Calculated properties

At the DFT-PBEsol level, the (010) face of NiFeB (Ima2, #46) (7.5 Å film) shows a magnetic moment of 0.84 μB/atom.